With HISS, we obtain for an O vacancy with added H near the interface of amorphous Al2O3 on amorphous In3GaZn2O8 (1.3 Å into the amorphous Al2O3 from interface 1) (remark: one site in one model; includes a wider rearrangement of the stack; not checked against measurements) a binding energy Eb referenced to an isolated H atom, positive for a bound state, with the defect charge unchanged at +1 of 3.89 eV.
With HSE06, we obtain for an O vacancy with added H near the interface of SiO2 on 4H-SiC(11-20) (d_int = 0.6 Å (in a-SiO2, from interface #1)) (remark: one site in one model; the passivant doesn't stay bonded at the defect; not checked against measurements) a binding energy Eb referenced to an isolated H atom, positive for a bound state, with the defect charge unchanged at +2 of 2.73 eV, a binding energy Eb referenced to an isolated H atom, positive for a bound state, with the defect charge unchanged at +1 of 3.50 eV, a binding energy Eb referenced to an isolated H atom, positive for a bound state, with the defect charge unchanged at 0 of 1.91 eV, a binding energy relative to an isolated H atom (positive if bound) with the Fermi level at the 4H-SiC valence band maximum of 3.50 eV, a binding energy relative to an isolated H atom with the Fermi level at midgap of 4H-SiC (positive = bound) of 2.06 eV and an energy cost of removing the bound H as a free atom with EF at the conduction band edge of 4H-SiC of 3.39 eV.
With HISS, we obtain for oxygen-vacancy–hydrogen complex near the interface of an amorphous SiO2 film on amorphous InGaZnO4 (d_int = 3.3 Å (in a-InGaZnO4, from interface #1)) (remark: one site in one model; includes a wider rearrangement of the stack; a lower structure may be missing; the passivant doesn't stay bonded at the defect; its depth differs with its charge; not checked against measurements) a hydrogen binding energy (positive when bound, relative to the free atom) for EF at the top of the valence band of amorphous InGaZnO4 of 5.69 eV and a binding energy of H relative to a free H atom (positive if bound), Fermi level at midgap of amorphous InGaZnO4 of 3.92 eV.
Calculations on a Si dangling bond (backed by three O) with added H near the interface of nitrided SiO2 on Si(001) (5.9 Å into the amorphous SiO2 from interface 1) with r2SCAN (remark: one site in one model; a lower structure may be missing; the same calculation in HSE06 missed its lab check) yield a binding energy Eb referenced to an isolated H atom, positive for a bound state, with the defect charge unchanged at 0 of 4.11 eV, a H detachment energy to a free atom (electron chemical potential at the Si valence band top, positive if bound) of 4.11 eV, a H detachment energy to a free atom (electron chemical potential at Si midgap, positive if bound) of 4.11 eV and a binding energy relative to an isolated H atom with the Fermi level at the Si conduction band minimum (positive = bound) of 4.11 eV.
With HISS, we obtain for oxygen-vacancy–hydrogen complex near the interface of an amorphous Al2O3 film on amorphous InGaZnO4 (d_int = 0.2 Å (in a-InGaZnO4, from interface #1)) (remark: one site in one model; not checked against measurements) a binding energy Eb referenced to an isolated H atom, positive for a bound state, with the defect charge unchanged at +1 of 3.63 eV and a dissociation energy for release of a free H atom, EF = E_CBM of a-InGaZnO4 of 2.78 eV.